trigonal TiSi2C3 in P3m1, No. 156 (at 10 gigapascals) was studied in DFT-r2SCAN, where its lattice constant a equals 3.105 Å, its lattice constant c equals 15.44 Å, its density equals 3.609 g/cm³, its mean distance to the nearest neighbour equals 1.889 Å, its shortest distance from Si to its first shell of neighbours equals 1.833 Å and its longest distance from Si to its first shell of neighbours equals 1.891 Å.
rhombohedral CdMgSSe in R3m, No. 160 (-0.75% equibiaxial strain in (0001)) was studied in DFT-r2SCAN, where its lattice constant a equals 4.144 Å, its lattice constant c equals 41.15 Å, its density equals 4.034 g/cm³, its mean distance to the nearest neighbour equals 2.513 Å, its shortest distance from Cd to its first shell of neighbours equals 2.546 Å and its longest distance from Cd to its first shell of neighbours equals 2.643 Å.
hexagonal PuCl3 in P63/m, No. 176 (+3% equibiaxial strain in (0001)) was studied in DFT-PBEsol, where its lattice constant a equals 7.506 Å, its lattice constant c equals 4.049 Å, its density equals 5.890 g/cm³, its mean distance to the nearest neighbour equals 2.817 Å, its shortest distance from Pu to its first shell of neighbours equals 2.817 Å and its longest distance from Pu to its first shell of neighbours equals 2.961 Å. Experimentally, unstrained PuCl3 (P63/m) has a density of 5.7 g/cm³ (298 K, X-ray). Experimentally, unstrained PuCl3 (hexagonal, P63/m) has a = 7.394, c = 4.243 Å.
rhombohedral TlBiS2 in R-3m, No. 166 (at 0.5 gigapascals) was studied in DFT-r2SCAN, where its lattice constant a equals 4.109 Å, its lattice constant c equals 22.17 Å, its density equals 7.340 g/cm³, its mean distance to the nearest neighbour equals 2.928 Å, its shortest distance from Tl to its first shell of neighbours equals 3.188 Å and its longest distance from Tl to its first shell of neighbours equals 3.188 Å. As measured, TlBiS2 (rhombohedral, R-3m) at ambient pressure has a = 4.15 Å (hexagonal axes).